Computed values

Within DFT-r2SCAN, In on Ge's site next to interstitial H in diamond-cubic Ge (Fd-3m) (at the measured lattice, charge 0, Cs symmetry, atom: the defect's H, with 1 Ge and 1 In as neighbours) (remark: the cell may be too small) is found to have a Ge–H–In bond angle of 144 degrees.